According to r²SCAN, the 15 non-hydroxyl O atoms (those within 4 Å of the defect) at interstitial H (charge +1; as a hydroxyl; nearest metals Ga at 2.4 Å, In at 2.5 Å, Ga at 2.5 Å, Ga at 2.8 Å and Ga at 3.0 Å) in amorphous In-Ga-Zn-O (In:Ga:Zn = 2:3:1) (remark: not checked against measurements; a learned potential made the glass; includes a lasting rearrangement of the glass; without the cell's charged background, about 0.2 eV higher per unit of positive charge) has a mean initial-state O 1s binding-energy shift (relative to the same atoms without the defect) of 0.10 eV.
At the ωB97M-V//r2SCAN+rVV10 level, the reaction Mn(OH)2* → Mn vacancy + Mn(OH)2(g) at a top Mn atom (originally bonded to 5 Cl) on MnCl2 surface with (10-14) orientation (A = 1.58 nm² per surface cell) (remark: not checked against measurements) shows a desorption energy of the etch product of 4.11 eV.
At the r2SCAN+rVV10 level, Y-doped layered hexagonal AlN (33.3% of cation sites, layers held flat) (pinned to the wurtzite polymorph's (0001) surface mesh, biaxial in-plane strain of -2%, cation disorder from a single Al32Y16N48 SQS) (remark: not checked against measurements) shows a lattice constant a of 3.279 Å and a lattice constant c of 5.190 Å.
According to rev-vdW-DF2, the reaction Ni(acac)2* → Ni(CH3C(O)CC(CH3)O)(acac)* + H* on Al/Ni-terminated NiAl(110) precovered with 1.2 acac per nm² (1.64 nm² cell, acac: acetylacetonate) (remark: this method missed its lab check on clean surfaces' barriers; the barrier may be far too high, as the path may not begin at the reactant's lowest pose) has an activation barrier from the adsorbed reactant of 2.10 eV.